First-principles data

Q: What does r2SCAN on HSE06 geometries give for the selenium–oxygen complex (Se_Si–O_i) in diamond cubic Si (charge +1, spin 1/2, about Cs symmetry, nucleus: Se with 4 Si at 2.43 to 2.59 Å, part of the defect, 2.59 Å from the atom with the most spin) (remark: probably depends on the cell's size; the isotropic part lacks core polarization; in a test radical the isotropic part was over 25% off the all-electron value)?
A: The ⁷⁷Se isotropic hyperfine constant a_iso is 1440 MHz and the ⁷⁷Se anisotropic HFCC A_dip (A∥ = A_iso + 2A_dip) is -10.1 MHz.

Task: estimate the LDA result for AlN in the flat-layer P6_3/mmc-type hexagonal structure (planarity imposed), with Mg on 16.7% and Si on 16.7% of cation sites (+3% biaxial strain relative to the wurtzite phase's (0001) plane, one Al32Mg8Si8N48 SQS cell) (remark: not checked against measurements).
Answer: unit-cell dimension a 3.193 angstrom and lattice parameter c 4.223 angstrom

Q: What does r2SCAN+rVV10 give for the band of the Hf-O stretch of O bonded to Hf and Mo (mixed with the Mo-Cl stretch of Cl bonded to Mo; one mode per cell) at the reacting site after the step MoCl5 → MoCl4* + Cl* on bare monoclinic HfO2(-111) (1.3 nm² cell) (remark: such values missed their lab check in r2SCAN+rVV10; the product may have lower forms)?
A: The harmonic vibrational frequency is 408 cm^-1.

Task: estimate the harmonic transition-state theory on RPBE//rev-vdW-DF2 result for the reaction Mo(C6H6)(CO)3* + O* → Mo(cyclo[CCHCHCHCHCH])(CO)3* + OH* on Mo(110) (remark: an adsorbate's ring lies on the surface, and has nearly left its metal).
Answer: log₁₀(k_−1/s⁻¹), reverse step, per site with θ = 1 for each reacting adsorbate, T = 300 °C 0.2